Calculated properties

H2S/α-cristobalite SiO2(101), single-silanol density 4.9 nm⁻², coverage 0.61 per nm², intact by r²SCAN+rVV10 (remark: this method missed its lab check) => adsorption energy (negative if bound) -0.41 eV